## hydrolytic cleavage by H3O⁺(aq) of the Si–O bond in SiF3-OSi(NH2)3 (a molecular model of SiO_xN_y), extra explicit waters: 3, etchant: 1 M, mechanism: associative
ωB97M-V/C-PCM//B3LYP-D4 results
remark: this method missed its lab check; the change with temperature is unreliable
log10 of the Eyring rate per bond in s⁻¹ (80 °C, 1 mol/L of etchant): 8.8
log10 of the Eyring rate per bond in s⁻¹ (160 °C, 1 mol/L of etchant): 8.7

## breaking of the silicon–silicon bond in SiH(SiH3)2-SiH3 (a molecular model of silicon) by the F⁻ anion with the NH4⁺ cation in water, 3 more waters included explicitly, 1 mol dm⁻³ etchant with its components already associated, proceeds associatively
r2SCAN-D4/SMD//B3LYP-D4 results
remark: this method missed its lab check; the change with temperature is unreliable
log10 of the Eyring rate per bond in s⁻¹ (80 °C, 1 mol/L of preassociated etchant): -7.9

## aqueous cleavage of the Si-O bond of Si(OPO(OH)2)(OSiH3)2-OSiH3 (a cluster model of SiO2) by F⁻, extra explicit waters: 3, etchant: 1 M, mechanism: associative
ωB97M-V/C-PCM//B3LYP-D4 results
remark: this method missed its lab check; the change with temperature is unreliable
log10 of the Eyring rate per bond in s⁻¹ (80 °C, 1 mol/L of etchant): 10.1

## aqueous etch step in which H3PO4 breaks the Si-O bond of the Ga-silicate cluster Si(OH)3-OGa(OH)2(H2O), extra explicit waters: 3, etchant: 1 M, mechanism: associative
PBE0-D3(BJ)/SMD//B3LYP-D4 results
remark: this method missed its lab check; the change with temperature is unreliable; the metal has fewer neighbors than in many solids, so may react far more easily than its film; the metal may hold too few waters; forms with a further bridge, which can be much lower, were left out
log10 of the Eyring rate per bond in s⁻¹ (80 °C, 1 mol/L of etchant): 3.9
log10 of the Eyring rate per bond in s⁻¹ (160 °C, 1 mol/L of etchant): 3.9

## In-Sb bond oxidation in an aqueous medium with Br2 as the oxidizing agent (InSb represented by an InCl2(H2O)-SbH2 cluster), +3 explicit H2O, 1 M etchant, 1-step oxidation
PBE0-D3(BJ)/SMD//B3LYP-D4 results
remark: this method missed its lab check; the change with temperature is unreliable; rough, as its top isn't a saddle; B3LYP-D4 and ωB97M-V disagree, so the saddle may be misplaced; the metal has fewer neighbors than in many solids, so may react far more easily than its film; the metal may hold too few waters; ωB97M-V's barriers on metals are below measured ones
log10 of the Eyring rate per bond in s⁻¹ (80 °C, 1 mol/L of etchant): 8.8

## Si–Ge scission by 2 HF(aq) in the Si(GeH3)(OH)2-GeH3 cluster representing SiGe, 3 more waters included explicitly, 1 mol dm⁻³ etchant with its components already associated, proceeds associatively
LC-ωPBE-D3(BJ)/SMD//B3LYP-D4 results
remark: this method missed its lab check; the change with temperature is unreliable; ωB97M-V's barriers for Ge and SiGe are far above those from measured etch rates
log10 of the Eyring rate per bond in s⁻¹ (80 °C, 1 mol/L of preassociated etchant): -1.5

## Si–Si bond cleavage by water in the Si cluster model Si(SiH3)(OH)2-SiH3 in the aqueous phase, 3 additional explicit water molecules, pure water, direct pathway without an adduct
ωB97M-V/C-PCM//B3LYP-D4 results
remark: this method missed its lab check; the change with temperature is unreliable
log10 of the Eyring rate per bond in s⁻¹ (80 °C, in pure water): -2.4
log10 of the Eyring rate per bond in s⁻¹ (160 °C, in pure water): -1.2

## the aqueous cleavage of the Si-N bond of SiF3-N(SiH3)2 (a cluster model of silicon nitride) by HF with HCl, 3 further explicit waters, etchant at 1 mol/L, its parts already together, associative path
r2SCAN-D4/SMD//B3LYP-D4 results
remark: this method missed its lab check; the change with temperature is unreliable; ωB97M-V's Si-N barriers are far below those from measured etch rates
log10 of the Eyring rate per bond in s⁻¹ (80 °C, 1 mol/L of preassociated etchant): 5.2

## H3O⁺-promoted acid hydrolysis of the Si-Br bond of the halogen-etched Si model cluster Si(SiH3)3-Br in water, extra explicit waters: 3, etchant: 1 M, mechanism: associative
r2SCAN-D4/SMD//B3LYP-D4 results
remark: this method missed its lab check; the change with temperature is unreliable; rough, as its top isn't a saddle; probably too high, as the hydronium must stay beside the bond
log10 of the Eyring rate per bond in s⁻¹ (80 °C, 1 mol/L of etchant): -1.7
log10 of the Eyring rate per bond in s⁻¹ (160 °C, 1 mol/L of etchant): -0.9

## F⁻ attack on Si(SiH3)F2–H (molecular model of silicon) in water with rupture of the Si–H bond, extra explicit waters: 3, etchant: 1 M, mechanism: associative
DLPNO-CCSD(T)/CBS//B3LYP-D4 plus ωB97M-V/SMD solvation results
remark: this method missed its lab check; the change with temperature is unreliable
log10 of the Eyring rate per bond in s⁻¹ (80 °C, 1 mol/L of etchant): -2.4

## aqueous cleavage of the Si-O bond of SiF3-OSO2OH (a cluster model of SiO2 in sulfuric acid) by F⁻, extra explicit waters: 3, etchant: 1 M, mechanism: associative
LC-ωPBE-D3(BJ)/SMD//B3LYP-D4 results
remark: this method missed its lab check; the change with temperature is unreliable
log10 of the Eyring rate per bond in s⁻¹ (80 °C, 1 mol/L of etchant): 9.1

## the aqueous oxidation of the Si-Si bond of SiH(SiH3)2-SiH3 (a cluster model of silicon) by peracetic acid, 3 further explicit waters, etchant at 1 mol/L, one-step oxidation
r2SCAN-D4/SMD//B3LYP-D4 results
remark: this method missed its lab check; the change with temperature is unreliable
log10 of the Eyring rate per bond in s⁻¹ (80 °C, 1 mol/L of etchant): 1.4